First-principles data

According to HSE06 on r²SCAN geometries, an In atom (bonded to 5 O; 2.78 Å from the defect) at interstitial H (charge -1; as a hydroxyl; nearest metals Ga at 2.4 Å, In at 2.8 Å, In at 2.8 Å, Ga at 2.9 Å and Zn at 2.9 Å) in low-density amorphous InGaZnO4 (5.53 g/cm³) (remark: such values missed their lab check, which had only other elements; a learned potential made the glass; it may ionize in a larger cell; metals trap two of the electrons, and in HSE06 such forms are almost never as stable as charge +1; includes a lasting rearrangement of the glass) has a quadrupole coupling C_Q of ¹¹⁵In of -284 MHz.